Computed values

## isolated W adatom on strained Ta(110) (in-plane εxx = εyy = −3%)
r²SCAN+rVV10 results
closest Ta separation at the energetically most favourable adsorption site: 2.49 Å
vertical distance above the outermost atom of the clean surface, at the minimum-energy site: 1.70 Å
Bader partial charge at the energetically preferred site: -0.63 e
magnitude of the adatom's Hirshfeld magnetic moment (spin only) at the lowest-energy site: 0.00 Bohr magnetons